At the transition-state theory on r2SCAN+rVV10 level, the reaction Si-Si + NH3 → Si-NH2 + H-Si of one molecule with one Si-Si bond in hydrogenated amorphous silicon, with 10% H (modelled as H12Si108) (at one 2.36 Å bond picked as typical, with the attacked Si bonded to 4 Si, and the leaving Si to 4 Si at angles of 88°, 102° and 111° to the bond) (remark: not checked against measurements; a learned potential made the glass; other bonds change too; some cells of the glass have a lower form; may be several orders of magnitude too high; a higher saddle may lie on the way; no tunnelling or back reaction) shows a log10 of the number of reactions per bond per second at 25 °C when equilibrated with the gas at 1 bar of -49.1.